Calculated properties

Formula  Space group  Functional  Remark  ΔH_mix relative to ZnIn2Se4 (I-42m) and ZnIn2Te4 (I-42m) [meV per atom]
monoclinic ZnIn2TeSe3  Cm  DFT (PBE)  doubtful: it includes the strain energy of another functional's geometry  5.982